Simulation summary

Task: estimate the r²SCAN result for an O vacancy holding one H in amorphous InGaZnO4 of low density (4.75 g/cm³) (charge 0, with H bonded to Ga at 1.66 Å, In at 1.98 Å, and 2.77 Å from the nearest O) (remark: a learned potential made the glass).
Answer: Bader charge of H -0.47 e

Task: estimate the r²SCAN result for interstitial H in amorphous In-Ga-Zn oxide (In:Ga:Zn = 1:3:2) (charge 0, with H bonded to Zn at 1.79 Å, Ga at 1.95 Å, and 2.37 Å from the nearest O) (remark: a learned potential made the glass).
Answer: Bader charge of H -0.23 e

Task: estimate the r²SCAN result for single hydrogen atom at an oxygen vacancy site in amorphous In-Ga-Zn oxide, cation ratio In:Ga:Zn = 2:1:1 (defect charge state 0, H environment: 3 bonded In (2.01, 2.25, 2.28 Å), nearest O (2.65 Å)) (remark: a learned potential made the glass).
Answer: Bader charge of H -0.46 e

Task: estimate the r²SCAN result for H diffusing interstitially in V (Im3̄m) (highest-energy TS for 3D migration, H neighbors: 5 V) (remark: run without spin, though r2SCAN would give the crystal moments).
Answer: Bader charge of H -0.71 e and Bader volume of H 4.4 Å³

Q: What does r²SCAN give for interstitial H in non-crystalline In-Ga oxide of metal ratio In:Ga = 1:1 (charge: 0, H–In bond: 1.95 Å, nearest O to H: 2.05 Å) (remark: a learned potential made the glass)?
A: The Bader charge of H is -0.10 e.

Q: What does r²SCAN give for H diffusing interstitially in Pd2 Si1 (P6̄2m) (at the highest-energy saddle point for 3D diffusion, H coordinated by 2 Pd and 1 Si)?
A: The Bader charge of H is -0.24 e and the Bader volume of H is 3.3 Å³.

Task: estimate the r²SCAN result for interstitial H at the coherent twin boundary on (111) in Cu (Fm-3m).
Answer: Bader charge of H (on the lowest site in the fault) -0.28 e, distance from H to its nearest atom (on the lowest site in the fault) 1.823 Å, Bader charge of H (far from the fault) -0.28 e, distance from H to its nearest atom (far from the fault) 1.827 Å and relaxation volume (far from the fault) 2.8 Å³

Task: estimate the r²SCAN result for the V_O+H complex in a-InGaO with In:Ga = 1:2 (charge 0, H coordinated by 2 Ga (1.58 Å, 2.13 Å), nearest-neighbour O of H at 2.58 Å) (remark: a learned potential made the glass).
Answer: Bader charge of H -0.40 e

Task: estimate the r²SCAN result for H trapped at a vacancy of C in Ta2AlC (P63/mmc) (H next to 6 Ta).
Answer: Bader charge of H -0.67 e and Bader volume of H 4.7 Å³

Q: What does r²SCAN give for the V_O+H complex in a-InZnO with In:Zn = 2:1 (charge 0, H coordinated by 2 In (1.90 Å, 2.00 Å), nearest-neighbour O of H at 2.80 Å) (remark: a learned potential made the glass)?
A: The Bader charge of H is -0.42 e.

Q: What does r²SCAN give for an O vacancy holding one H in amorphous Ga-Zn oxide (Ga:Zn = 5:1) (charge 0, with H bonded to Ga at 1.66 Å, Ga at 1.78 Å, and 2.56 Å from the nearest O) (remark: a learned potential made the glass)?
A: The Bader charge of H is -0.47 e.